DFT results

| crystal | symmetry | case | method | remark | result |
|---|---|---|---|---|---|
| SrB2PbO6 | R-3, No. 148 | - | r2SCAN+D3(BJ) | - | hole mass (harmonic mean over directions) 2.410 m_e |
| CH7N7O4 | Pc, No. 7 | +3.6% biaxial strain in the (001) plane, other dimensions held | r2SCAN+D4 | doubtful | hole mass (harmonic mean over directions) 5.920 m_e |
| HfTiO4 | P-421m, No. 113 | -0.5% biaxial strain in the (001) plane | DFT (PBEsol) | - | hole mass (harmonic mean over directions) 2.205 m_e; energy relative to the unstrained cell 0.764 meV/atom; mean in-plane stress, positive in tension -1.880 GPa |
| FrCsAu6Se4 | C2/m, No. 12 | +2.4% biaxial strain in the (010) plane | DFT (PBEsol) | - | hole mass (harmonic mean over directions) 0.406 m_e; energy relative to the unstrained cell 1.898 meV/atom; mean in-plane stress, positive in tension 0.412 GPa |
| BaHfV2O8 | P-3m1, No. 164 | - | DFT (PBEsol) | doubtful | hole mass (harmonic mean over directions) 2.126 m_e |
| RbCN | Pmmn, No. 59 | - | DFT (PBEsol) | - | hole mass (harmonic mean over directions) 3.282 m_e; shear modulus (Hill average) 4.34 GPa; Young's modulus (Hill average) 11.89 GPa; Poisson's ratio (Hill average) 0.368; longitudinal speed of sound in a polycrystal 2.943 km/s |
| AlPO4 | P6222, No. 180 | - | hybrid DFT (HSE06) | doubtful | hole mass (harmonic mean over directions) 2.702 m_e |
| SiSn | I-4, No. 82 | -1.6% biaxial strain in the (001) plane | DFT-LDA | - | hole mass (harmonic mean over directions) 0.101 m_e |
| KLuTe2 | P63/mmc | - | DFT (PBEsol) | - | hole mass (harmonic mean over directions) 0.334 m_e; shear modulus (Hill average) 18.88 GPa; Young's modulus (Hill average) 47.08 GPa; elastic constant C11 57.75 GPa; elastic constant C12 19.63 GPa |
| zinc-blende BeS | F-43m | +1.5% biaxial strain in the (111) plane | mBJ | - | hole mass (harmonic mean over directions) 0.573 m_e |
| InGa2BN4 | P-4m2, No. 115 | - | DFT (PBEsol) | - | hole mass (harmonic mean over directions) 0.369 m_e |
| C8H9BrN2O3 | P-1 | - | r2SCAN+D3(BJ) | doubtful | hole mass (harmonic mean over directions) 4.666 m_e |
| MgZnMo2O8 | P2 | - | DFT-LDA | doubtful | hole mass (harmonic mean over directions) 2.109 m_e |
| R-Nb2O5 | C2/m, No. 12 | - | DFT-LDA | - | hole mass (harmonic mean over directions) 1.890 m_e |
| trippkeite CuAs2O4 | - | - | r2SCAN+D3(BJ) | - | hole mass (harmonic mean over directions) 2.479 m_e; largest spin moment on one atom 0.674 μB |
| LiGaC | P63/mmc, No. 194 | - | DFT-LDA | - | hole mass (harmonic mean over directions) 0.367 m_e |
| BaSrIn4O8 | Pm, No. 6 | at 12 GPa | DFT (r2SCAN) | - | hole mass (harmonic mean over directions) 1.390 m_e |
| AgSbS2 | Pnma, No. 62 | at 3 GPa | DFT (PBEsol) | - | hole mass (harmonic mean over directions) 1.029 m_e; median energy of the optical transitions 3.143 eV |
| N2O | Pnma, No. 62 | at 8 GPa | DFT-LDA | doubtful | hole mass (harmonic mean over directions) 3.060 m_e |
| Zn2LaBiO6 | R-3 | - | hybrid DFT (HSE06) | doubtful | hole mass (harmonic mean over directions) 1.516 m_e |
| Rb3TaS4 | I-43m, No. 217 | - | DFT (r2SCAN) | - | hole mass (harmonic mean over directions) 1.631 m_e |
| KNa2YCl6 | R3, No. 146 | - | DFT-LDA | doubtful | hole mass (harmonic mean over directions) 5.157 m_e |
| K2BaSiSe4 | I-42m, No. 121 | - | DFT (r2SCAN) | - | hole mass (harmonic mean over directions) 1.093 m_e |
| CuCd2GaS4 | Pmn21, No. 31 | - | DFT (PBEsol) | - | hole mass (harmonic mean over directions) 0.389 m_e; median energy of the optical transitions 5.115 eV |